First-principles data

Q: What does revPBE give for V2O5 [I4/mmm] (on the lattice of Ta2O5)?
A: The DOS within ~0.2 eV of E_F is 0.355 states/eV per atom and the maximum atom-resolved spin moment is 0.286 μB.

Task: estimate the PBE result for Fe₅Co₄Ni [Cmmm, no. 65].
Answer: DOS within ~0.2 eV of E_F 0.941 states/eV per atom, spin polarization near the Fermi level -69.43 % and maximum atom-resolved spin moment 2.755 μB